{"formula": "vacuum-separated Hf0.5Zr0.5O2 (100) slab containing 6 cation planes and constructed from the non-centrosymmetric orthorhombic structure (space group Pca2_1)", "case": "polar axis c, Hf and Zr in alternate planes, 1×2 cell, bare, doped with 1 N for O and 1 F for O per 51 Å² cell, dopants in the outermost cation layer at the face with the lower vacuum level before doping", "xc": "r2SCAN+rVV10", "remark": "not checked against measurements; the doped film is only metastable", "solution energy (taking up HF and NH3 and giving off H2O) [eV per N]": 1.144, "change on doping in the vacuum-level step (face with the higher vacuum level before doping minus face with the lower vacuum level before doping) [eV]": 0.39}
{"formula": "vacuum-separated HfO2 (010) slab containing 6 cation planes and constructed from the non-centrosymmetric orthorhombic structure (space group Pca2_1)", "case": "polar axis c, 2×1 cell, bare, doped with 2 N for O and 1 O vacancy per 53 Å² cell, dopants in the second cation layer at the face with the higher vacuum level before doping", "xc": "r2SCAN+rVV10", "remark": "not checked against measurements", "solution energy (taking up NH3 and giving off H2O) [eV per N]": 2.732, "change on doping in the vacuum-level step (face with the higher vacuum level before doping minus face with the lower vacuum level before doping) [eV]": -0.35}
{"formula": "free-standing (110)-cut membrane of rutile-structured GeO2 (P42/mnm) comprising 6 cationic layers", "case": "2×1 cell, bare, doped with 2 N for O and 1 O vacancy per 36 Å² cell, dopants in the middle layers", "xc": "LDA on r2SCAN+rVV10 geometries", "remark": "not checked against measurements", "solution energy (taking up NH3 and giving off H2O) [eV per N]": 2.524, "magnitude of the change on doping in the vacuum-level step [eV]": 0.02}